When bcc Mo symmetric tilt Σ9 (114)/[11̄0] GB with Al solute (A = 0.84 nm² per solute) is calculated with DFT (r2SCAN) (remark: not checked against measurements), the ΔE_seg,FS from substitutional bulk Mo, minimum-energy site on either fracture surface, negative if bound is -1.23 eV.